Simulation summary

With r2SCAN+D3(BJ)-ATM, we obtain for orthorhombic Cs2Cu2SSe (Amm2, orthorhombic) (remark: without LO-TO splitting) a highest-frequency Γ mode without LO–TO splitting of 405 cm^-1.
With r2SCAN, we obtain for tetragonal Au6Pd (P4/mmm, tetragonal) a mean density of states in a window of roughly ±0.2 eV centred on E_F of 0.276 states/eV per atom.
Calculations on tetragonal Ca2PtNiGe2 (P-4m2, tetragonal) with HISS yield a compression modulus of 66 GPa.
With PBEsol, we obtain for hexagonal Mn3Pb (P6_3/mmc, hexagonal) a formation energy per atom of 0.42 eV atom⁻¹.